Crystal	Symmetry	Theory	Remark	Energy of mixing from Rb2CdCl2Br2 and K2CdCl2Br2 in the I4/mmm structure [meV/atom]
ordered K0.5Rb1.5CdCl2Br2	#38	MS1	-	0.785
ordered K1.5Rb0.5CdCl2Br2	#38	r2SCAN	doubtful: the cell and its end members may not have kept one structure	0.838